Simulation summary

TASK on r²SCAN geometries predicts that 3C-SiC (F-43m) with Ti on 1.56% of the Si sites (7.6×10²⁰ cm⁻³) (periodic array of neutral dopants, at the undoped r2SCAN lattice, no spin-orbit coupling) (remark: not checked against measurements) has a mean energy of the Ti d level in the conduction band (above the valence band edge) of 3.44 eV, a bottom of the Ti d level in the conduction band (above the valence band edge) of 2.88 eV, a top of the Ti d level in the conduction band (above the valence band edge) of 4.74 eV, a filling of the Ti d level in the conduction band of 0.0 % and a share on Ti of the Ti d level in the conduction band of 55 %.

r2SCAN meta-GGA gives the 3C polytype of SiC (F-43m) with titanium substituting for 3.12% of the carbon at a dopant density of 1.5×10²¹ cm⁻³ (periodic array of neutral dopants, at the undoped r2SCAN lattice, site symmetry 3m, no spin-orbit coupling) (remark: not checked against measurements) a mean energy of the Ti d level in the conduction band (above the valence band edge) of 3.20 eV, a bottom of the Ti d level in the conduction band (above the valence band edge) of 2.51 eV, a top of the Ti d level in the conduction band (above the valence band edge) of 4.33 eV, a filling of the Ti d level in the conduction band of 0.0 % and a share on Ti of the Ti d level in the conduction band of 42 %.